{"compound": "ordered MgSe0.5S0.5", "space_group": "Pmc21, No. 26", "method": "DFT-HSE06", "remark": "doubtful: it includes the strain energy of another functional's geometry", "enthalpy of mixing ΔH_mix from the P63mc end members MgSe and MgS [meV/atom]": 4.734}